| compound | symmetry | case | functional | remark | effective mass of electrons [m₀] |
|---|---|---|---|---|---|
| PbSnO3 | R-3 | at 10 GPa | DFT-PBEsol | - | 0.47 |
| C$_{18}$H$_{10}$S$_{4}$ | P$\bar{1}$ | at a pressure of 8 GPa | r2SCAN+rVV10 | - | 0.51 |
| LiAgScAlS4 | I-4 | - | DFT-r2SCAN | - | 0.94 |
| CaNbVO6 | Cm | - | TASK | doubtful | 2.61 |